First-principles data

At the MACE-MPA-0+D3(BJ) (machine-learned potential) level, Sr2PbSnO6 in P2_1/c shows a G_VRH of 61.97 GPa, an isotropic Young's modulus in the Voigt–Reuss–Hill (VRH) scheme of 160.6 GPa, a ν_VRH of 0.296, an isotropic aggregate V_P of 5.542 km/s, a transverse acoustic velocity v_T in polycrystalline form of 2.984 km/s and a Debye temperature from elastic constants of 409.1 K. At the GGA-PBEsol level, ordered Mg0.5Zn0.5VO3 in Amm2 shows a G_VRH of 31.74 GPa, an isotropic Young's modulus in the Voigt–Reuss–Hill (VRH) scheme of 87.72 GPa, a highest Gamma-point phonon wavenumber of the calculated cell of 986.8 cm⁻¹, a max. atomic spin moment m_s of 1.007 μ_B, a formation energy referenced to the Cmcm phases of MgVO3 and ZnVO3 of -0.769 meV atom⁻¹ and a ν_VRH of 0.382. According to HSE, Cd5PbS6 in C2/m has a G_VRH of 32.98 GPa, an isotropic Young's modulus in the Voigt–Reuss–Hill (VRH) scheme of 86.09 GPa, a formation energy referenced to the Fm-3m phases of PbS and CdS of 4.667 meV atom⁻¹, a ν_VRH of 0.305, an isotropic aggregate V_P of 4.335 km/s and a transverse acoustic velocity v_T in polycrystalline form of 2.296 km/s. At the PET-OMat-S (machine-learned potential) level, LaRhPdGa2 in P4/nmm shows a G_VRH of 26.36 GPa, an isotropic Young's modulus in the Voigt–Reuss–Hill (VRH) scheme of 72.66 GPa, an elastic tensor component C11 of 143.0 GPa, an elastic tensor component C12 of 76.26 GPa, an elastic tensor component C13 of 82.57 GPa and an elastic tensor component C33 of 127.2 GPa. At the PET-OMAD-S (machine-learned potential) level, Ga2AlAsSe3 in Cm shows a G_VRH of 23.95 GPa, an isotropic Young's modulus in the Voigt–Reuss–Hill (VRH) scheme of 59.28 GPa, a ν_VRH of 0.237, an isotropic aggregate V_P of 3.841 km/s, a transverse acoustic velocity v_T in polycrystalline form of 2.254 km/s and a Debye temperature from elastic constants of 257.7 K. According to PET-OMat-S (machine-learned potential), Co2NiGa3 in P4/mmm has a G_VRH of 54.34 GPa, an isotropic Young's modulus in the Voigt–Reuss–Hill (VRH) scheme of 146.8 GPa, an elastic tensor component C11 of 222.2 GPa, an elastic tensor component C12 of 117.0 GPa, an elastic tensor component C13 of 153.6 GPa and an elastic tensor component C33 of 179.2 GPa. According to MACE-MPA-0 (machine-learned potential), Ba2Zn2Al in C2/m has a G_VRH of 6.78 GPa, an isotropic Young's modulus in the Voigt–Reuss–Hill (VRH) scheme of 18.28 GPa, a ν_VRH of 0.349, an isotropic aggregate V_P of 2.478 km/s, a transverse acoustic velocity v_T in polycrystalline form of 1.194 km/s and a Debye temperature from elastic constants of 128.3 K. According to MACE-MPA-0 (machine-learned potential), CaPbSn2Te2S2 in Imma has a G_VRH of 21.65 GPa, an isotropic Young's modulus in the Voigt–Reuss–Hill (VRH) scheme of 55.70 GPa, a highest Gamma-point phonon wavenumber of the calculated cell of 195.0 cm⁻¹, a ν_VRH of 0.286, an isotropic aggregate V_P of 3.611 km/s and a transverse acoustic velocity v_T in polycrystalline form of 1.976 km/s. According to PET-OMat-S (machine-learned potential), Ti6Ni7 in R-3m has a G_VRH of 74.57 GPa, an isotropic Young's modulus in the Voigt–Reuss–Hill (VRH) scheme of 193.0 GPa, an elastic tensor component C11 of 283.4 GPa, an elastic tensor component C12 of 113.8 GPa, an elastic tensor component C13 of 86.00 GPa and an elastic tensor component C33 of 271.9 GPa. At the GFN1-xTB (tight binding) level, Ru9Ir in P-6m2 shows a G_VRH of 137.8 GPa, an isotropic Young's modulus in the Voigt–Reuss–Hill (VRH) scheme of 339.8 GPa, an elastic tensor component C11 of 407.7 GPa, an elastic tensor component C12 of 110.2 GPa, an elastic tensor component C13 of 106.8 GPa and an elastic tensor component C33 of 445.7 GPa. According to PET-OMAD-S (machine-learned potential), Pt3B2 in R-3c has a G_VRH of 83.46 GPa, an isotropic Young's modulus in the Voigt–Reuss–Hill (VRH) scheme of 225.9 GPa, an elastic tensor component C11 of 365.1 GPa, an elastic tensor component C12 of 216.2 GPa, an elastic tensor component C13 of 218.5 GPa and an elastic tensor component C33 of 289.7 GPa. According to GGA-PBEsol, Pb3SnSe2Te2 in Cm has a G_VRH of 27.26 GPa, an isotropic Young's modulus in the Voigt–Reuss–Hill (VRH) scheme of 68.64 GPa, a ν_VRH of 0.259, an isotropic aggregate V_P of 3.255 km/s and a transverse acoustic velocity v_T in polycrystalline form of 1.856 km/s. According to GGA-PBEsol, In6P2As3Sb in Pmm2 has a G_VRH of 27.04 GPa, an isotropic Young's modulus in the Voigt–Reuss–Hill (VRH) scheme of 69.90 GPa, a ν_VRH of 0.292, an empirically estimated Vickers hardness of 4.084 GPa, an isotropic aggregate V_P of 4.140 km/s and a transverse acoustic velocity v_T in polycrystalline form of 2.242 km/s. At the r²SCAN level, ScPO3 in R3m shows a G_VRH of 26.64 GPa, an isotropic Young's modulus in the Voigt–Reuss–Hill (VRH) scheme of 73.11 GPa, an elastic tensor component C11 of 190.6 GPa, an elastic tensor component C12 of 125.0 GPa, an elastic tensor component C13 of 68.45 GPa and an elastic tensor component C33 of 82.67 GPa. According to SevenNet-0 (machine-learned potential), MoNi2 in Cmcm has a G_VRH of 48.49 GPa, an isotropic Young's modulus in the Voigt–Reuss–Hill (VRH) scheme of 135.9 GPa, a ν_VRH of 0.402, an isotropic aggregate V_P of 5.571 km/s, a transverse acoustic velocity v_T in polycrystalline form of 2.257 km/s and a Debye temperature from elastic constants of 328.7 K. According to GGA-PBEsol, Cr3MnO8 in Cm has a G_VRH of 72.91 GPa, an isotropic Young's modulus in the Voigt–Reuss–Hill (VRH) scheme of 193.8 GPa, a max. atomic spin moment m_s of 2.606 μ_B, a ν_VRH of 0.329, an isotropic aggregate V_P of 8.082 km/s and a transverse acoustic velocity v_T in polycrystalline form of 4.080 km/s. At the SevenNet-l3i5 (machine-learned potential) level, Ru4Pt in P6_3/mmc shows a G_VRH of 71.40 GPa, an isotropic Young's modulus in the Voigt–Reuss–Hill (VRH) scheme of 198.2 GPa, an elastic tensor component C11 of 379.2 GPa, an elastic tensor component C12 of 247.6 GPa, an elastic tensor component C13 of 242.3 GPa and an elastic tensor component C33 of 437.1 GPa. According to PET-MAD-S 1.6 (machine-learned potential), RbScF2Cl2 in P4/mmm has a G_VRH of 23.19 GPa, an isotropic Young's modulus in the Voigt–Reuss–Hill (VRH) scheme of 59.23 GPa, an elastic tensor component C11 of 129.7 GPa, an elastic tensor component C12 of 13.46 GPa, an elastic tensor component C13 of 16.21 GPa and an elastic tensor component C33 of 65.38 GPa. According to MACE-MPA-0 (machine-learned potential), Si4CSn3 in Cm has a G_VRH of 21.85 GPa, an isotropic Young's modulus in the Voigt–Reuss–Hill (VRH) scheme of 57.60 GPa, a highest Gamma-point phonon wavenumber of the calculated cell of 588.1 cm⁻¹, a ν_VRH of 0.318, an isotropic aggregate V_P of 4.173 km/s and a transverse acoustic velocity v_T in polycrystalline form of 2.156 km/s. According to PET-MAD-S 1.6 (machine-learned potential), Y2Sc4AsS5 in P1 has a G_VRH of 51.89 GPa, an isotropic Young's modulus in the Voigt–Reuss–Hill (VRH) scheme of 131.1 GPa, a highest Gamma-point phonon wavenumber of the calculated cell of 319.2 cm⁻¹, a formation energy referenced to the C2/m phases of Sc6AsS5 and Y6AsS5 of 19.40 meV atom⁻¹, a ν_VRH of 0.263 and an isotropic aggregate V_P of 6.175 km/s. At the GGA-PBEsol level, ordered Sc0.4In0.4Ga0.2N in C2/m shows a G_VRH of 117.2 GPa, an isotropic Young's modulus in the Voigt–Reuss–Hill (VRH) scheme of 293.3 GPa, a ν_VRH of 0.252, an isotropic aggregate V_P of 7.266 km/s and a transverse acoustic velocity v_T in polycrystalline form of 4.186 km/s. According to PET-OMAD-S (machine-learned potential), LaAgCu in C2/m has a G_VRH of 27.79 GPa, an isotropic Young's modulus in the Voigt–Reuss–Hill (VRH) scheme of 74.54 GPa, a ν_VRH of 0.341, an isotropic aggregate V_P of 3.747 km/s, a transverse acoustic velocity v_T in polycrystalline form of 1.839 km/s and a Debye temperature from elastic constants of 223.2 K. At the MACE-MPA-0 (machine-learned potential) level, ZrAg5 in C2/m shows a G_VRH of 25.27 GPa, an isotropic Young's modulus in the Voigt–Reuss–Hill (VRH) scheme of 69.39 GPa, a ν_VRH of 0.373, an isotropic aggregate V_P of 3.651 km/s, a transverse acoustic velocity v_T in polycrystalline form of 1.643 km/s and a Debye temperature from elastic constants of 208.1 K. At the PET-OMat-S (machine-learned potential) level, Ti3CuZn2 in P4/mmm (remark: doubtful: the cell is unstable against strain in DFT) shows a G_VRH of 32.59 GPa, an isotropic Young's modulus in the Voigt–Reuss–Hill (VRH) scheme of 88.94 GPa, an elastic tensor component C11 of 118.5 GPa, an elastic tensor component C12 of 107.8 GPa, an elastic tensor component C13 of 97.37 GPa and an elastic tensor component C33 of 144.7 GPa. At the EAM (force field) level, Fe3Co2Ni3 in P4mm shows a G_VRH of 55.50 GPa, an isotropic Young's modulus in the Voigt–Reuss–Hill (VRH) scheme of 148.3 GPa, an elastic tensor component C11 of 261.1 GPa, an elastic tensor component C12 of 56.07 GPa, an elastic tensor component C13 of 138.9 GPa and an elastic tensor component C33 of 167.0 GPa. At the MACE-MPA-0 (machine-learned potential) level, PdPtSi4 in Fdd2 shows a G_VRH of 54.84 GPa, an isotropic Young's modulus in the Voigt–Reuss–Hill (VRH) scheme of 147.5 GPa, a highest Gamma-point phonon wavenumber of the calculated cell of 406.0 cm⁻¹, a formation energy referenced to the Pnnm phases of PtSi2 and PdSi2 of -3.002 meV atom⁻¹, a ν_VRH of 0.345 and an isotropic aggregate V_P of 5.723 km/s. According to PET-MAD-S 1.6+D3(BJ) (machine-learned potential), ordered HfS0.2Se1.6Te0.2 in Cm has a G_VRH of 20.43 GPa, an isotropic Young's modulus in the Voigt–Reuss–Hill (VRH) scheme of 50.14 GPa and a ν_VRH of 0.227. According to rigid-ion Morse (force field), Si2GeO6 in C2 has a G_VRH of 32.17 GPa, an isotropic Young's modulus in the Voigt–Reuss–Hill (VRH) scheme of 69.87 GPa, a formation energy referenced to the P3221 phases of SiO2 and GeO2 of 7.776 meV atom⁻¹, a ν_VRH of 0.086, an isotropic aggregate V_P of 4.850 km/s and a transverse acoustic velocity v_T in polycrystalline form of 3.264 km/s. According to PET-OMat-S (machine-learned potential), Sr2Cu2HfSe5 in C2/m has a G_VRH of 23.99 GPa, an isotropic Young's modulus in the Voigt–Reuss–Hill (VRH) scheme of 61.39 GPa, a ν_VRH of 0.279, an isotropic aggregate V_P of 3.569 km/s, a transverse acoustic velocity v_T in polycrystalline form of 1.975 km/s and a Debye temperature from elastic constants of 228.2 K. At the PET-OMat-S (machine-learned potential) level, CoIrRu16 in C2/m shows a G_VRH of 172.1 GPa, an isotropic Young's modulus in the Voigt–Reuss–Hill (VRH) scheme of 430.6 GPa, a highest Gamma-point phonon wavenumber of the calculated cell of 233.2 cm⁻¹, a formation energy referenced to the I4/mmm phases of IrRu8 and CoRu8 of 1.131 meV atom⁻¹, a ν_VRH of 0.251 and an isotropic aggregate V_P of 6.414 km/s. According to PET-MAD-S 1.6 (machine-learned potential), Si8CGe7 in Pm has a G_VRH of 53.61 GPa, an isotropic Young's modulus in the Voigt–Reuss–Hill (VRH) scheme of 133.1 GPa, a ν_VRH of 0.241 and an empirically estimated Vickers hardness of 8.095 GPa. At the MACE-MPA-0 (machine-learned potential) level, PbBi2O6 in P-31m shows a G_VRH of 30.78 GPa, an isotropic Young's modulus in the Voigt–Reuss–Hill (VRH) scheme of 79.99 GPa, an elastic tensor component C11 of 159.4 GPa, an elastic tensor component C12 of 86.83 GPa, an elastic tensor component C13 of 40.40 GPa and an elastic tensor component C33 of 56.67 GPa.